DFT results

compound, space group, case, observed, functional, remark, result
AgAu₄Nb (110), P4/mmm, film thickness 6.1 Å, -, r2SCAN, -, N(E) within ~0.2 eV of E_F 0.601 states/eV per atom
gallium nitride, P4₂/mnm, -, "GaN (hexagonal): band gap = 3.4 eV (298 K, direct, approximate)", r2SCAN+rVV10, -, calculated max. energy gap near E_F 2.335 eV; calculated energy gap between occupied and unoccupied states 2.335 eV
B₂Ir₃Y, P6/mmm, "S_B, on 1 of 12 sublattice sites", -, PBEsol, -, energy of substitution 1.2 eV
Ba6IrPtAu2, R3, "Hg substituting for Au (site 2 of 2), 25% Hg", -, PBEsol, -, N(E) within ~0.4 eV of E_F 0.650 states/eV per atom
AgBaNb₆O₉, I2₁2₁2₁, distant dopant pair, -, r2SCAN, -, N(E) within ~0.4 eV of E_F 0.327 states/eV per atom; energy of the pair relative to the two isolated defects 0.067 eV
Cu₂IrNi, P4mm, -, -, r2SCAN, -, formation energy from the elements 0.1 eV atom⁻¹
AlCu₃Ti₂ (101̄0), P6₃/mmc, film thickness 12.8 Å, -, r2SCAN, -, N(E) within ~0.2 eV of E_F 0.580 states/eV per atom; spin polarization ratio near the Fermi energy 6.76 %; largest atomic spin magnetic moment 1.226 μ_B
LaMn2BSi2, P4/mmm, -, -, r2SCAN, "doubtful: the cells may be in different spin or electronic states, so their differences needn't come from the stated change", N(E) within ~0.4 eV of E_F 0.417 states/eV per atom; spin polarization ratio near the Fermi energy 7.21 %; largest atomic spin magnetic moment 1.091 μ_B
CaRu2P2, I4/mmm, "neutral C interstitial, 25-atom cell", -, optB88-vdW, -, N(E) within ~0.4 eV of E_F 0.338 states/eV per atom
AlPd₅Sc₂, Pbam, -, -, r2SCAN, -, N(E) within ~0.4 eV of E_F 0.508 states/eV per atom
CPd₃, P6₃22, -, -, TM, -, V/N 13 A^3/atom
SbSe, P3̄m1, "S_Se (site 3 of 3), on 1 of 24 sublattice sites", -, MACE-MPA-0+D3(BJ) (machine-learned potential), -, energy of substitution 0.0 eV